According to transition-state theory on optB88-vdW//r2SCAN+rVV10, the reaction O-H* + Ru(EtCp)2 → O-Ru(EtCp)* + EtCpH (Ru(EtCp)2 = bis(ethylcyclopentadienyl)ruthenium) at a full inhibitor layer of bis(dimethylamino)dimethylsilane (bound by SiMe2(NMe2)2 + H* → SiC4H12N* + C2H7N; 1.7 per nm²) on a-HfO2 with a surface OH coverage of 6.7 per nm² (cell footprint 1.19 nm², gas pressure set to 10 Pa) (remark: not checked against measurements; a surface atom is drawn up, over an unknown barrier; an unconfirmed saddle; one patch of a glass that a learned potential made; the separated products may be too high; with estimated vibrations) has a log10 of the net rate per site in s⁻¹, ignoring competing reactions (150 °C) of -32.6, a log10 of the net rate per site in s⁻¹, ignoring competing reactions (250 °C) of -26.7 and a log10 of the net rate per site in s⁻¹, ignoring competing reactions (350 °C) of -22.7.
At the transition-state theory on rev-vdW-DF2//r2SCAN+rVV10 level, the reaction [C4H9O3P]H* + HfCl4 → [C4H9O3P]HfCl3* + HCl at a full inhibitor layer of butylphosphonic acid (bound by BuPO3H2 + OH* → PC4H10O3* + H2O; 3.4 per nm²) on a-SiO2 with a surface OH coverage of 4.1 per nm² (cell footprint 1.45 nm², gas pressure set to 10 Pa) (remark: not checked against measurements; a chelated product may be lower; an unconfirmed saddle; one patch of a glass that a learned potential made; the separated products may be too high; the slab has a lower form; with estimated vibrations) shows a log10 of the net rate per site in s⁻¹, ignoring competing reactions (150 °C) of 3.4, a log10 of the net rate per site in s⁻¹, ignoring competing reactions (250 °C) of 4.1 and a log10 of the net rate per site in s⁻¹, ignoring competing reactions (350 °C) of 4.1.
According to transition-state theory on r2SCAN+rVV10, the reaction HfI4 → HfI3* + I* at a full inhibitor layer of aniline (bound by aniline → C6H6N* + ½ H2; 1.9 per nm²) on bare Ru(0001) surface (cell footprint 1.57 nm², gas pressure set to 10 Pa) (remark: not checked against measurements; an unconfirmed saddle; the inhibitors move aside, over an unknown barrier; with estimated vibrations) has a log10 of the net rate per site in s⁻¹, ignoring competing reactions (150 °C) of 4.0, a log10 of the net rate per site in s⁻¹, ignoring competing reactions (250 °C) of 3.9 and a log10 of the net rate per site in s⁻¹, ignoring competing reactions (350 °C) of 3.9.
At the transition-state theory on optB88-vdW//r2SCAN+rVV10 level, the reaction [C2H3O2]* + Ru(dmbd)(CO)3 → [C2H3O2]Ru(dmbd)(CO)2* + CO (Ru(dmbd)(CO)3 = tricarbonyl(2,3-dimethylbutadiene)ruthenium) at a full inhibitor layer of acetic acid (bound by AcOH + NH2* → C2H3O2* + NH3; 4.3 per nm²) on amorphous Si3N4 with 4.3 NH2 and 4.3 NH per nm² (1.16 nm² cell, gas at 10 Pa) (remark: not checked against measurements; a spectator ligand has slipped on or left its metal; from a constrained structure, not a true saddle; its edge-sharing tetrahedra may be unusually reactive; one patch of a glass that a learned potential made; the slab has a lower form; the true top may be higher; with estimated vibrations) shows a log10 of the net rate per site in s⁻¹, ignoring competing reactions (150 °C) of -16.3, a log10 of the net rate per site in s⁻¹, ignoring competing reactions (250 °C) of -13.9 and a log10 of the net rate per site in s⁻¹, ignoring competing reactions (350 °C) of -12.2.
At the transition-state theory on HSE06-D3(BJ)//r2SCAN+rVV10 level, the reaction O-H* + MoO2Cl2 → O-MoO2Cl* + HCl at a full inhibitor layer of butylamine (bound by BuNH2 + OH* → C4H10N* + H2O; 3.6 per nm²), less one molecule per cell, on a-Al2O3 with a surface OH coverage of 7.2 per nm² (cell footprint 1.11 nm², gas pressure set to 10 Pa) (remark: not checked against measurements; an unconfirmed saddle; one patch of a glass that a learned potential made; the separated products may be too high; the slab has a lower form; with estimated vibrations) shows a log10 of the net rate per site in s⁻¹, ignoring competing reactions (250 °C) of 4.2, a log10 of the net rate per site in s⁻¹, ignoring competing reactions (400 °C) of 4.0 and a log10 of the net rate per site in s⁻¹, ignoring competing reactions (550 °C) of 3.5.
At the transition-state theory on r2SCAN+rVV10 level, the reaction Hf(NMe2)4 → Hf(NMe2)3* + NMe2* (Hf(NMe2)4 = tetrakis(dimethylamido)hafnium) at a full inhibitor layer of thiophene (bound by thiophene → C4H3S* + ½ H2; 4.7 per nm²), less one molecule per cell, on bare Cu(111) surface (cell footprint 1.48 nm², gas pressure set to 10 Pa) (remark: not checked against measurements; a surface atom is drawn up, over an unknown barrier; an unconfirmed saddle; the inhibitors move aside, over an unknown barrier; the product can fall back, so it assumes a further step that takes 1 s; with estimated vibrations) shows a log10 of the net rate per site in s⁻¹, ignoring competing reactions (150 °C) of -32.1, a log10 of the net rate per site in s⁻¹, ignoring competing reactions (250 °C) of -29.5 and a log10 of the net rate per site in s⁻¹, ignoring competing reactions (350 °C) of -27.7.
At the transition-state theory on optB88-vdW//r2SCAN+rVV10 level, the reaction SiMe2(C2H4CF3)(NMe2) → SiMe2(C2H4CF3)* + NMe2* (SiMe2(C2H4CF3)(NMe2) = (dimethylamino)dimethyl(3,3,3-trifluoropropyl)silane) on bare W(110) (1.13 nm² cell, gas at 10 Pa) (remark: r2SCAN+rVV10 missed its lab check on sticking probabilities; a lower path may exist; crowded by its periodic images; the product can fall back, so it assumes a further step that takes 1 s; with estimated vibrations) shows a log10 of the net rate per site in s⁻¹, ignoring competing reactions (150 °C) of 1.5, a log10 of the net rate per site in s⁻¹, ignoring competing reactions (250 °C) of 0.4, a log10 of the net rate per site in s⁻¹, ignoring competing reactions (350 °C) of -0.8 and a log10 of the net rate per site in s⁻¹, ignoring competing reactions (450 °C) of -2.8.